DFT results

## gas-phase dissociation Ir(thd)(CO)2 → Ir(CO)2 + thd, thd: 2,2,6,6-tetramethyl-3,5-heptanedionato
r²SCAN-D4//ωB97X-D3(BJ) results
remark: not checked against measurements
bond dissociation energy at 0 K: 4.80 eV

## SiO<sub>2</sub> layer on the (111) surface of silicon, Si atom (bonded to 3 O at 1.62 to 1.64 Å and 1 Si at 2.38 Å; 1.4 Å from the defect's centre; 3.7 Å into the amorphous SiO2 from the interface) at an O vacancy (charge 0; 5.1 Å into the amorphous SiO2 from the interface) in a stack
PBEsol ΔSCF on HSE06 geometries results
remark: atoms' shifts narrowly missed their lab check; one small model of the interface; the frozen core made Si's shifts 12% too large in test molecules
Si 2p core-level shift (CLS) referenced to the same atom in the defect-free cell: -0.56 eV
contribution of initial-state effects to the silicon 2p XPS shift compared with the same atom without the defect: -0.14 eV
final-state component of the Si 2p CLS vs. the same atom in the defect-free cell: -0.42 eV

## adsorbed CH<sub>2</sub>CHCCH on Al-terminated Al<sub>3</sub>Ta(110)
optB88-vdW//rev-vdW-DF2 results
remark: the same calculation in rev-vdW-DF2 missed its lab check
adsorption energy E<sub>ads</sub> (negative = bound): -2.11 eV
formation energy w.r.t. CH<sub>4</sub>(g) + H<sub>2</sub>(g): 4.68 eV

## Si(100)-(2×1), with one OH and one H on each dimer, and every OH on the same side of the row, band of the symmetric C-H stretch of CH3 bonded to Si (3 modes per cell) at the reacting site after the step O-H* + SiMe3(NMe2) → O-SiMe3* + HNMe2, 1.2 nm² cell
r²SCAN+rVV10 results
remark: the product may have lower forms
mean length of the bonds involved in the stretch: 1.094 Å
Cartesian harmonic force constant k coupling the two atoms along their bond: 30.1 eV/Å²

## gaseous bis(1-dimethylamino-2-propoxo)nickel (Ni(dmap)2), C atom (bonded to 2 H, N and C; one of 2 alike), isolated molecule
r²SCAN on r²SCAN+rVV10 geometries results
net Bader charge of the carbon atom in the ground state: 0.28 e
Bader charge on core-ionised C, counting the hole's positive charge: -0.76 e

## two-atom system of uncharged Ne and Ca in free space, lowest electronic state found
scalar-relativistic r²SCAN results
HOMO level at 0.9 Å separation: -3.55 eV
HOMO level at 1 Å separation: -3.51 eV
HOMO level at 1.1 Å separation: -3.47 eV
HOMO level at 1.2 Å separation: -3.43 eV
HOMO level at 1.3 Å separation: -3.42 eV
HOMO level at 1.4 Å separation: -3.42 eV

## amorphous Ga-Zn-O with Ga:Zn = 2:1, O atom (bonded to 2 Ga and 2 Zn; 2.91 Å from the defect) at interstitial H (charge -1; as a hydroxyl; nearest metals Ga at 2.4 Å, Zn at 2.4 Å, Ga at 2.7 Å, Ga at 2.9 Å and Ga at 2.9 Å)
r2SCAN meta-GGA results
remark: such values missed their lab check; a learned potential made the glass; metals trap two of the electrons, and in HSE06 such forms are almost never as stable as charge +1; includes a lasting rearrangement of the glass
NQCC C_Q for ¹⁷O: -3.56 MHz
electric field gradient asymmetry parameter: 0.71

## a 3-atom Ta cluster on bare monoclinic HfO2(-111), lowest form found, unreacted with the surface
DFT (PBEsol) results
remark: the same calculation in r2SCAN+rVV10 missed its lab check; rests on an intact structure that is metastable against reacting with the surface
binding energy per atom relative to isolated adatoms (positive = bound): 2.22 eV
E<sub>detach</sub> (one atom to an isolated adatom): 3.96 eV

## AlN (aluminium nitride), point defect As<sub>N</sub>, neutral, averaged over directions
PBEsol (partly with r²SCAN force constants) + T-matrix and Boltzmann transport results
remark: the same calculation in r2SCAN missed its lab check
300 K lattice thermal conductivity at a defect density of 1E17 cm-3: 311 W/m-K
phonon heat conductivity for 1 × 10¹⁸ defects per cubic centimetre at 300 K: 298 W/m-K
lattice thermal conductivity at 300 K for a defect concentration of 1 × 10¹⁹ cm⁻³: 239 W/m-K
lattice thermal conductivity at 300 K for a defect concentration of 1 × 10²⁰ cm⁻³: 120 W/m-K
κ<sub>ph</sub> (T = 300 K, n<sub>def</sub> = 1 × 10²¹ cm⁻³): 38.1 W/m-K

## Y–Ga co-doped polar o-phase Hf<sub>0.5</sub>Zr<sub>0.5</sub>O<sub>2</sub> (Pca2_1) with Y on 6.25% and Ga on 6.25% of cation sites, compensated by vacancies on 3.12% of O sites, stress-free, one quasi-random Hf14Zr14Y2Ga2O62 cell, single domain, axis 1 the long one and 3 along the polarization as counted from fluorite
DFT (PBEsol) results
remark: not checked against measurements
piezoelectric coefficient e<sub>33</sub>: -1.03 C/m²
piezoelectric coefficient e<sub>31</sub>: -0.82 C/m²
piezoelectric coefficient e<sub>32</sub>: -1.53 C/m²
piezoelectric coefficient e<sub>15</sub>: 0.02 C/m²
piezoelectric coefficient e<sub>24</sub>: 0.73 C/m²

## substitutional Cu at the Ir site 0.6 Å below the Si-terminated IrSi(011) surface, axes b < a < c
rev-vdW-DF2 results
remark: this method missed its lab check on pure metals
formation energy of substitutional Cu on the Ir site (referenced to the elemental solids): 0.53 eV
impurity segregation energy, E(this site) − E(same site type 3.5 Å deep): -0.13 eV

## amorphous InGaZnO<sub>4</sub> cooled from the melt at 270 K/ps, O atom (bonded to 2 In, 1 Ga and 1 Zn; to 1 In, 1 Ga and 1 Zn without the defect; 2.81 Å from the defect) at interstitial H (charge -1; as H on metal; nearest metals In at 1.8 Å, In at 2.8 Å, Zn at 3.1 Å, Ga at 3.1 Å and Zn at 3.3 Å)
r2SCAN meta-GGA results
remark: not checked against measurements; a learned potential made the glass; usually not the lowest form at this charge; without the cell's charged background, about 0.2 eV higher per unit of positive charge; with the core hole its sign may differ
O 1s BE shift (initial state only) vs. mean O BE of the defect-free film: -0.26 eV
initial-state O 1s core-level shift (CLS) from the same atom's binding energy in the pristine structure: 0.00 eV

## the reaction Ir(CH2CHCCH2)(Cp)* → Ir(Cp)* + CH2CHCCH2* on Ir(111)
harmonic transition-state theory on rev-vdW-DF2 results
remark: this method missed its lab check on barriers
base-10 logarithm of the forward reaction rate constant in s⁻¹ at 200 °C: 11.6
base-10 logarithm of the forward reaction rate constant in s⁻¹ at 300 °C: 11.8
base-10 logarithm of the forward reaction rate constant in s⁻¹ at 400 °C: 12.0
log10 of the site-normalized backward rate constant in s⁻¹ at unit coverages, 300 °C: 8.7

## gas-phase dissociation V(NMe2)2⁺ → V(NMe2) + NMe2⁺
ωB97M-V//ωB97X-D3(BJ) results
remark: not checked against measurements; a ground state's spin is unsure; the ion is taken intact, though it has a lower isomer
energy change on dissociation at 0 K: 5.89 eV

## reaction Ru(C6H6)(chd)(g) + Al(CH3)3(g) → RuAl(s) + chd(g) + 25/21 C6H6(g) + 3/14 H2(g) + 13/7 CH4(g), chd: 1,3-cyclohexadiene
RPBE//rev-vdW-DF2 results
remark: this method missed its lab check, putting depositions too far uphill
reaction energy without zero-point or thermal corrections: -3.11 eV
free energy of reaction, ΔG<sub>r</sub>, at 200 °C and a partial pressure of 1 bar for each gas: -4.27 eV
free energy of reaction, ΔG<sub>r</sub>, at 300 °C and a partial pressure of 1 bar for each gas: -4.51 eV
free energy of reaction, ΔG<sub>r</sub>, at 400 °C and a partial pressure of 1 bar for each gas: -4.73 eV

## H<sub>2</sub>O adsorbed on a bare InAs(110) slab, coverage 0.64 per nm², intact
r²SCAN+rVV10 results
E<sub>def</sub>,surf: 0.09 eV
E<sub>def</sub>(adsorbate): 0.01 eV
interaction energy of the strained adsorbate and surface in the distortion/interaction analysis: -0.98 eV
nonlocal dispersion contribution to the adsorption energy: -0.11 eV
ΔZPVE upon adsorption: 0.08 eV
largest harmonic wavenumber of the adsorbed species: 3616 1/cm

## gas-phase ion-pair formation e⁻ + SnH3Me → SnH3⁺ + CH3⁻ + e⁻
r²SCAN-D4//ωB97X-D3(BJ) results
remark: not checked against measurements
thermochemical onset at 0 K: 10.53 eV

## a-InGaZnO (In:Ga:Zn = 2:1:2), O atom (bonded to 1 In, 1 Ga and 1 Zn; 2.64 Å from the defect) at interstitial H (charge -1; as a hydroxyl; nearest metals Zn at 2.4 Å, Zn at 2.4 Å, Zn at 2.6 Å, In at 2.9 Å and In at 3.0 Å)
r2SCAN meta-GGA results
remark: such values missed their lab check; a learned potential made the glass; it may ionize in a larger cell; metals trap two of the electrons, and in HSE06 such forms are almost never as stable as charge +1; includes a lasting rearrangement of the glass
NQCC C_Q for ¹⁷O: 4.71 MHz
electric field gradient asymmetry parameter: 0.41

## H/4H-SiC(0001) (one H on every first-layer Si), reaction Si-H* + SiMe3(NMe2) → Si-NMe2* + SiHMe3 (SiMe3(NMe2) = (dimethylamino)trimethylsilane), 0.98 nm² cell
HSE06-D3(BJ)//r²SCAN+rVV10 results
remark: not checked against measurements; on the hexagonally stacked one of this polytype's two terraces
E(adsorbed products) − E(separated reactants): -0.19 eV
reaction energy between isolated reactants and isolated products: 0.24 eV
desorption energy E<sub>des</sub> of the gas-phase product: 0.43 eV

## a-InGaZnO (In:Ga:Zn = 5:1:6), Zn atom (bonded to 5 O; 3.82 Å from the defect) at an O vacancy holding two H (charge 0; as two H on metals; the missing O was bonded to 2 In and 1 Ga; nearest metals Ga at 1.8 Å, In at 2.1 Å, Zn at 3.0 Å, In at 3.2 Å and Zn at 3.4 Å)
LAK on r²SCAN geometries results
remark: such values missed their lab check; a learned potential made the glass; includes a lasting rearrangement of the glass; the sign means little, as η is near 1
C_Q(⁶⁷Zn): 11.7 MHz

## gaseous AlMe(nBu), name: butyl(methyl)aluminium
ωB97M-V//ωB97X-D3(BJ) results
change in cation energy upon geometry optimization from the neutral structure: -1.07 eV
change in anion energy upon geometry optimization from the neutral structure: -0.40 eV

## reaction Al(CH3)3* → Al(CH3)2* + CH3* on Al-terminated θ-CuAl2(001) precovered with 2.2 hfac per nm², 1.83 nm² cell, hfac: hexafluoroacetylacetonate
harmonic transition-state theory on rev-vdW-DF2 results
remark: this method missed its lab check on clean surfaces' barriers; the surface itself rearranges; counts from the reactant's rearranged layer; the search may have missed a lower arrangement of the layer; may be too fast, as any rise to the separated fragments isn't counted
log10 of the probability of reaction per impinging gas molecule at 300 °C, provided the layer does not block it: -7.2

## amorphous In-Ga oxide (In:Ga = 1:5), Ga atom (neighbours O at 1.93, 1.94, 1.97 and 2.03 Å; H at 1.58 Å; nearest metal Ga at 2.73 Å; 1.58 Å from the defect) at an O vacancy holding two H (charge 0; as two H on metals; the missing O was bonded to 3 Ga; nearest metals Ga at 2.0 Å, Ga at 2.0 Å, Ga at 2.5 Å, Ga at 3.2 Å and Ga at 3.6 Å)
HSE06 ΔSCF on r²SCAN geometries results
remark: not checked against measurements; a learned potential made the glass
E<sub>B</sub>(Ga 2p) − ⟨E<sub>B</sub>(Ga 2p, defect-free film)⟩: -0.48 eV

## otherwise bare In<sub>2</sub>O<sub>3</sub>(111) slab in the bixbyite structure carrying 3.4 adsorbed HCl per nm², reaction HCl(g) → HCl(surface, split or whole), 1.78 nm² cell
r²SCAN+rVV10 results
remark: not checked against measurements
mean energy of reaction for building up this coverage from zero: -2.10 eV
interval-averaged reaction energy (coverage from 1.7/nm² to the current coverage): -1.53 eV